Computed values

A Hf atom (in Cl2Hf; bonded to 2 Cl, and to 3 O of the surface) of the adsorbed product of the step HfCl3* → HfCl2* + Cl* (earlier: HfCl4 dissociates at its bond to Cl) on bare m-HfO2(-111) surface (surface coverage 0.76 nm⁻²) was studied in r²SCAN ΔSCF on r²SCAN+rVV10 geometries (remark: not checked against measurements; the product may have lower forms; less sure for a transition metal in a compound), where its core-level Hf 4f7/2 binding-energy shift (relative to Hf bonded to 4 Cl in gaseous HfCl4) equals -2.58 eV, its initial-state part of the Hf 4f7/2 shift (relative to Hf bonded to 4 Cl in gaseous HfCl4) equals -1.46 eV and its final-state (screening) part of the Hf 4f7/2 shift (relative to Hf bonded to 4 Cl in gaseous HfCl4) equals -1.12 eV.
Within rev-vdW-DF2//r²SCAN+rVV10, the reaction SiMe3(NMe2) → C5H14NSi* + H* (by C-H scission; SiMe3(NMe2) = (dimethylamino)trimethylsilane) on clean C54-TiSi2(001) (1.57 nm² periodic slab model) (remark: r2SCAN+rVV10 missed its lab check on barriers; the slab has a lower form) is found to have a transition-state energy (relative to the separated reactants) of -0.24 eV.
Within r²SCAN+SOC + Boltzmann transport with a constant mean free path, D022 niobium trialuminide (DFT-r2SCAN optimised crystal structure) (remark: the same calculation in r2SCAN missed its lab check; the mean Hall coefficient's sign depends on the scattering that is assumed) is found to have an ordinary weak-field Hall coefficient at 295 K (negative if electron-like) (field along a) of -6.17 ×10⁻¹⁰ m³/C, an ordinary weak-field Hall coefficient at 295 K (negative if electron-like) (field along c) of 84.6 ×10⁻¹⁰ m³/C and an ordinary weak-field Hall coefficient at 295 K (negative if electron-like) (averaged over directions) of 24.1 ×10⁻¹⁰ m³/C.
RuCp2 adsorbed on Ru(10-15) was studied in detailed balance with unit sticking on RPBE//rev-vdW-DF2 (remark: the same calculation in rev-vdW-DF2 missed its lab check on binding energies; some starts fell apart, so it may be short-lived), where its log10 of the desorption rate constant in s⁻¹ (200 °C) equals 9.0, its log10 of the desorption rate constant in s⁻¹ (300 °C) equals 10.3 and its log10 of the desorption rate constant in s⁻¹ (400 °C) equals 11.2.